Simulation summary

With phonons alone in r²SCAN, at 300 K, we obtain for TiAlB4 (space group P6/mmm) (spin-orbit: if heavy) a resistivity due to electron-phonon scattering at 300 K of 11.38 uOhm cm and an electron MFP at 300 K (r²SCAN, incl. SOC correction if any) of 11.0 nm.

Calculations on K3AgMo4O12 (space group Im-3m) (spin-orbit: if heavy) with phonons alone in r²SCAN, at 300 K yield a resistivity due to electron-phonon scattering at 300 K of 9.89 uOhm cm and an electron MFP at 300 K (r²SCAN, incl. SOC correction if any) of 15.2 nm.

With phonons alone in r²SCAN, at 300 K, we obtain for Sc3GaN (space group Pm-3m) (spin-orbit: if heavy) a resistivity due to electron-phonon scattering at 300 K of 22.03 uOhm cm and an electron MFP at 300 K (r²SCAN, incl. SOC correction if any) of 9.1 nm.

With the Boltzmann equation for a metal (on r²SCAN's electron-phonon coupling, with PBEsol's spin-orbit correction), we obtain for Hf2ZrB4N (space group R-3m) (spin-orbit: if heavy) a resistivity due to electron-phonon scattering at 300 K of 12.60 uOhm cm, an electrical resistivity due to phonon scattering at 300 K in the direction of highest conductivity (r²SCAN plus any spin-orbit coupling correction) of 12.56 uOhm cm, a ρ_max/ρ_min over directions (r2SCAN, SOC-corrected where applicable) of 1.01, an electron MFP at 300 K (r²SCAN, incl. SOC correction if any) of 13.5 nm, a Drude relaxation time at 300 K (r2SCAN, with any spin-orbit correction) of 15.4 fs and a r2SCAN square-wire resistivity ρ (w = 8 nm, T = 300 K, any SOC correction included) of 32.2 uOhm cm.

Calculations on BaSrAg4 (space group P6/mmm) (spin-orbit: if heavy) with phonons alone in r²SCAN, at 300 K yield a resistivity due to electron-phonon scattering at 300 K of 15.73 uOhm cm and an electron MFP at 300 K (r²SCAN, incl. SOC correction if any) of 13.7 nm.

With phonons alone in r²SCAN, at 300 K, we obtain for Ti2GaB2 (space group P-6m2) (spin-orbit: if heavy) a resistivity due to electron-phonon scattering at 300 K of 17.91 uOhm cm and an electron MFP at 300 K (r²SCAN, incl. SOC correction if any) of 9.5 nm.

With phonons alone in r²SCAN, at 300 K, we obtain for LiY2Mg2AlB12 (space group Pmm2) (spin-orbit: if heavy) a resistivity due to electron-phonon scattering at 300 K of 12.02 uOhm cm and an electron MFP at 300 K (r²SCAN, incl. SOC correction if any) of 20.9 nm.

With phonons alone in r²SCAN, at 300 K, we obtain for Nb2N (space group Pnnm) (spin-orbit: if heavy) a resistivity due to electron-phonon scattering at 300 K of 21.79 uOhm cm and an electron MFP at 300 K (r²SCAN, incl. SOC correction if any) of 5.1 nm. In the lab, Nb2N (phase not stated) shows a resistivity of 142 μΩ cm (293 K).